Simulation summary

Formula & Space group & Functional & Electronic DOS at the Fermi energy [per eV per atom] \\
\hline
CaLaPt$_4$In$_2$ & P-6m2, #187 & r2SCAN meta-GGA & 0.39 \\